Calculated properties

[DFT-r2SCAN] ScSbO3 (C2/m): density = 5.072 g/cm³, mean distance to the nearest neighbour = 2.037 Å, lattice constant a = 10.62 Å, lattice constant b = 4.021 Å, lattice constant c = 6.665 Å, β of the conventional cell = 98.98 °
[DFT-r2SCAN] tetragonal Ti2PdPtZn2In2 (P-4m2): density = 9.570 g/cm³, mean distance to the nearest neighbour = 2.750 Å, lattice constant a = 4.538 Å, lattice constant c = 6.384 Å, mean distance from the Pt site to its 8 nearest neighbours = 2.773 Å